cubic Au1 Ba1 P1 Sr1 in F-43m, holes by HSE06 + SOC => absolute Seebeck coefficient S(T = 900 K) at doping level N = 1e+18 cm⁻³ 309 uV/K, absolute Seebeck coefficient S(T = 900 K) at doping level N = 1e+19 cm⁻³ 504 uV/K, absolute Seebeck coefficient S(T = 900 K) at doping level N = 1e+20 cm⁻³ 319 uV/K, absolute Seebeck coefficient S(T = 900 K) at doping level N = 1e+21 cm⁻³ 148 uV/K
CsCl-type rhodium aluminide, holes by r²SCAN + SOC (remark: The undoped crystal's own electrons and holes change the coefficient by 10 μV/K or more up to 10²¹ per cm³ at 300 K, up to 10²¹ at 600 K and up to 10²¹ at 900 K, and the second set's often at heavier doping and lower temperature too. Those values, of which some even have their sign reversed, hang on the overlap, and on giving electrons and holes the same relaxation time. HSE06 gives these bands no gap) => absolute Seebeck coefficient S(T = 900 K) at doping level N = 1e+18 cm⁻³ -13 uV/K, absolute Seebeck coefficient S(T = 900 K) at doping level N = 1e+19 cm⁻³ -13 uV/K, absolute Seebeck coefficient S(T = 900 K) at doping level N = 1e+20 cm⁻³ -13 uV/K, absolute Seebeck coefficient S(T = 900 K) at doping level N = 1e+21 cm⁻³ -11 uV/K